ScPt3Al2 (space group P63/mmc), (10-10) surface, 3.7 Å film
functional: PET-MAD-S 1.6 (machine-learned potential)
surface energy: 1.97 J/m²

Ta2Se (space group P4/nmm), Y substituting for Ta (14-fold site), 1 in 16
functional: HSE12s
density of states within about 0.4 eV of the Fermi level: 0.432 states/eV per atom

Fr₂ThI₆ (francium thorium iodide) (space group #164), (10-10) surface, 14.5 Å thick layer
functional: TASK
ionization potential: 5.98 eV

Hg2SiS4 (space group I-42m), (101) surface, 15.1 Å film
functional: PBEsol
electron affinity: 4.73 eV

ScRuNiZn intermetallic (space group #216), hafnium substituting for scandium, 1/8 substitution
functional: r²SCAN
substitution energy: -0.52 eV

wolframite-type ScTaO4 (space group P2/c), Pd substituting for Sc, 1 in 4
functional: PBEsol
net spin moment of the cell: 1 μB
largest spin moment on one atom: 0.555 μB

YAgCu (space group I4mm), (110) surface, 12.5 Å film
functional: LDA (VWN)
density of states within about 0.2 eV of the Fermi level: 0.591 states/eV per atom

(10-10)-oriented hexagonal Laves phase V₂Zr surface, 13.4 Å thick layer
functional: r2SCAN+D3(BJ)+SOC
surface energy: 2.48 J/m²

FeGeO3 clinopyroxene (space group C2/c), (001) surface, 5.0 Å film
functional: PBEsol
net magnetic moment: 0.80 μB per atom

AsSe₂ (space group #12)
functional: r2SCAN+D3(BJ)
theoretical smallest direct gap: 0.856 eV

Fe₃RhCo₂ intermetallic (space group #123), (110) surface, 4.0 Å thick layer
functional: PBEsol+SOC
net magnetic moment: 2.18 μB per atom

WTiO₄ (tungsten titanium oxide) (space group #4)
functional: r2SCAN-L
remark: doubtful: the gap is so narrow that the bands may be crossed or inverted
theoretical band gap: 0.05 eV